{"compound": "In3S4", "space_group": "I41/amd", "system": "Na_{In} (6-fold site), 1 in 12", "method": "DFT-PBEsol", "unit cell dimension a [Å]": 7.766, "c lattice constant [Å]": 10.85, "⟨d⟩ from the doped site to its 6 NNs [Å]": 2.738, "lattice volume change on a per-atom basis [%]": -1.452}
{"compound": "SnClBr", "space_group": "Pnma", "method": "r2SCAN+rVV10", "unit cell dimension a [Å]": 8.299, "lattice parameter b [Å]": 4.181, "c lattice constant [Å]": 9.818}
{"compound": "Bi3GaO6", "space_group": "P21/c", "system": "N_{O} (site 2 of 3), 1 in 24", "method": "DFT-PBEsol", "unit cell dimension a [Å]": 5.516, "lattice parameter b [Å]": 6.251, "c lattice constant [Å]": 9.740, "lattice volume change on a per-atom basis [%]": 1.445}
{"compound": "Ba2NiTe4O10Cl2", "space_group": "P-1", "method": "DFT (r2SCAN)", "unit cell dimension a [Å]": 5.530, "lattice parameter b [Å]": 7.805, "c lattice constant [Å]": 8.976}
{"compound": "Se2S", "space_group": "P1", "method": "r2SCAN+D3(BJ)", "unit cell dimension a [Å]": 5.599, "lattice parameter b [Å]": 5.685, "c lattice constant [Å]": 5.724}
{"compound": "Ba3Ti2PbO9", "space_group": "Amm2", "method": "DFT (r2SCAN)", "unit cell dimension a [Å]": 12.09, "lattice parameter b [Å]": 5.895, "c lattice constant [Å]": 5.957}
{"compound": "SnGe2SiO8", "space_group": "P2/m", "method": "DFT (r2SCAN)", "unit cell dimension a [Å]": 4.414, "lattice parameter b [Å]": 2.909, "c lattice constant [Å]": 8.950}
{"compound": "CoIn6", "space_group": "P4/mmm", "method": "DFT (r2SCAN)", "unit cell dimension a [Å]": 4.465, "c lattice constant [Å]": 8.114}